Computed values

r2SCAN run on ZnBe2S3 (space group Cmc2_1), (100) facet finished: ionisation energy = 6.86 eV
r2SCAN run on CaZn12 (space group I4/mmm) finished: net magnetic moment μ = 0.00 μB per atom